First-principles data

We ran r²SCAN on germanium on the gallium site adjacent to phosphorus on the nitrogen site in GaN (charge +1, Cs symmetry, local vibrational mode: the 3rd highest of 3, in a phonon gap) and found that its share of the mode's kinetic energy (on the defect's P) is 0.75, its share of the mode's kinetic energy (on a Ga 2.22 Å from the defect's P, the higher in share of 2 such) is 0.12, its share of the mode's kinetic energy (on a Ga 2.22 Å from the defect's P, the lower in share of 2 such) is 0.10 and its angle of the motion from the c axis (for the defect's P) is 85 degrees.
When oxygen on the phosphorus site adjacent to oxygen on the phosphorus site in GaP (charge +2, C2v symmetry, local vibrational mode: the 3rd highest of 6 found about its light atoms, shared by the defect's O and O) is calculated with r²SCAN (remark: may lie within the host's longitudinal optical band), the share of the mode's kinetic energy (on one of the defect's two O) is 0.40, the share of the mode's kinetic energy (on the other of the defect's two O) is 0.40, the share of the mode's kinetic energy (on a Ga 1.99 Å from the defect's O) is 0.04 and the angle of the motion from a ⟨111⟩ direction (for one of the defect's two O) is 17 degrees.
When a silicon monovacancy adjacent to hydrogen in an interstitial position in 3C-SiC [#216] (3C polytype, charge -1, C3v symmetry, local vibrational mode: the highest of 2, mainly a stretch of C-H) is calculated with r²SCAN, the share of the mode's kinetic energy (on the defect's H) is 0.93, the share of the mode's kinetic energy (on a C 1.10 Å from the defect's H) is 0.07 and the angle of the motion from a ⟨111⟩ direction (for the defect's H) is 0 degrees.
When Si on La's site next to a vacancy of O in hexagonal La2O3 [P-3m1] (charge +1, at a 4-fold site of O, C1 but nearly Cs symmetry, local vibrational mode: the 2nd highest of 3) is calculated with r²SCAN, the share of the mode's kinetic energy (on an O 1.71 Å from the defect's Si, the higher in share of 2 such) is 0.29, the share of the mode's kinetic energy (on an O 1.73 Å from the defect's Si) is 0.25, the share of the mode's kinetic energy (on an O 1.71 Å from the defect's Si, the lower in share of 2 such) is 0.24 and the share of the mode's kinetic energy (on the defect's Si) is 0.19.
When C on Al's site in wurtzite AlN [P63mc] (charge 0, Cs symmetry, local vibrational mode: the highest of 3) is calculated with r²SCAN, the share of the mode's kinetic energy (on the defect's C) is 0.66, the share of the mode's kinetic energy (on an N 1.49 Å from the defect's C) is 0.12, the share of the mode's kinetic energy (on an N 1.50 Å from the defect's C, the higher in share of 2 such) is 0.07, the share of the mode's kinetic energy (on an N 1.50 Å from the defect's C, the lower in share of 2 such) is 0.05 and the angle of the motion from the c axis (for the defect's C) is 20 degrees.
We ran r²SCAN on nitrogen in an interstitial position in GaAs (charge 0, C2v symmetry, local vibrational mode: the 3rd highest of 3, mostly of atoms other than the defect's N) (remark: may lie within the host's longitudinal optical band) and found that its share of the mode's kinetic energy (on a Ga 1.91 Å from the defect's N, the higher in share of 2 such) is 0.25, its share of the mode's kinetic energy (on a Ga 1.91 Å from the defect's N, the lower in share of 2 such) is 0.25 and its share of the mode's kinetic energy (on an As 1.79 Å from the defect's N) is 0.13.
When oxygen on the selenium site adjacent to a tungsten monovacancy in 2H-WSe2 (2H polytype, at the measured lattice, charge -2, C1 but nearly Cs symmetry, local vibrational mode: the highest of 3) is calculated with r²SCAN (remark: the ground state's spin is unsure), the share of the mode's kinetic energy (on the defect's O) is 0.93, the share of the mode's kinetic energy (on a W 1.94 Å from the defect's O) is 0.04, the share of the mode's kinetic energy (on a W 1.96 Å from the defect's O) is 0.03 and the angle of the motion from the c axis (for the defect's O) is 35 degrees.
When aluminum on the indium site in bixbyite In2O3 (charge +1, C2 symmetry, local vibrational mode: the 2nd highest of 2, mostly of atoms other than the defect's Al, in a phonon gap) is calculated with r²SCAN (remark: may lie within the host's longitudinal optical band), the share of the mode's kinetic energy (on an O 1.93 Å from the defect's Al, the higher in share of 2 such) is 0.30, the share of the mode's kinetic energy (on an O 1.93 Å from the defect's Al, the lower in share of 2 such) is 0.28, the share of the mode's kinetic energy (on an O 2.00 Å from the defect's Al, the higher in share of 2 such) is 0.04, the share of the mode's kinetic energy (on an O 1.99 Å from the defect's Al, the higher in share of 2 such) is 0.04, the share of the mode's kinetic energy (on an O 1.99 Å from the defect's Al, the lower in share of 2 such) is 0.04 and the share of the mode's kinetic energy (on an O 2.00 Å from the defect's Al, the lower in share of 2 such) is 0.04.
We ran r²SCAN on nitrogen on the oxygen site adjacent to a scandium monovacancy in cubic Sc2O3 (charge +1, C1 symmetry, local vibrational mode: the highest of 2) and found that its share of the mode's kinetic energy (on the defect's N) is 0.55, its share of the mode's kinetic energy (on an O 1.37 Å from the defect's N) is 0.25, its share of the mode's kinetic energy (on an O 1.38 Å from the defect's N) is 0.20 and its angle of the motion from a ⟨111⟩ direction (for the defect's N) is 3 degrees.
When Ge on C's site next to interstitial C in C [Fd-3m] (charge -2, Cs symmetry, local vibrational mode: the 2nd highest of 5 found about its light atoms) is calculated with r²SCAN (remark: the defect has a further local mode, which wasn't calculated), the share of the mode's kinetic energy (on the defect's C) is 0.58, the share of the mode's kinetic energy (on a C 1.38 Å from the defect's C) is 0.21, the share of the mode's kinetic energy (on a C 1.37 Å from the defect's C) is 0.15, the share of the mode's kinetic energy (on a C 1.33 Å from the defect's C) is 0.04 and the angle of the motion from a ⟨111⟩ direction (for the defect's C) is 10 degrees.
We ran r²SCAN on a nitrogen antisite on the boron site adjacent to hydrogen in an interstitial position in h-BN [#194] (at the measured lattice, charge 0, Cs symmetry, local vibrational mode: the only one, mainly a stretch of N-H) and found that its share of the mode's kinetic energy (on the defect's H) is 0.93, its share of the mode's kinetic energy (on an N 1.00 Å from the defect's H) is 0.07 and its angle of the motion from the c axis (for the defect's H) is 73 degrees.
When magnesium on the indium site adjacent to a phosphorus antisite on the indium site in InP (charge -1, C1 symmetry, local vibrational mode: the 7th highest of 14 found about its light atoms, mostly of atoms other than the defect's P and Mg, in a phonon gap) is calculated with r²SCAN (remark: further local modes may be missing), the share of the mode's kinetic energy (on a P 2.23 Å from the defect's P) is 0.30, the share of the mode's kinetic energy (on a P 2.28 Å from the defect's P) is 0.26, the share of the mode's kinetic energy (on a P 2.26 Å from the defect's P) is 0.06, the share of the mode's kinetic energy (on a P 2.56 Å from the defect's Mg) is 0.05, the share of the mode's kinetic energy (on a P 2.51 Å from the defect's Mg, the higher in share of 2 such) is 0.04 and the share of the mode's kinetic energy (on a P 2.51 Å from the defect's Mg, the lower in share of 2 such) is 0.04.